First-principles data

Within ωB97X-D3(BJ), the transition state of the gas-phase ligand exchange MoO2I2 + TiCl4 → MoO2ClI + TiCl3I (singlet path, step 1 of 2) is found to have a Ti–I distance (bond formed in the reaction) of 3.08 angstrom and a Mayer bond order of the Ti–I bond formed in the reaction of 0.33.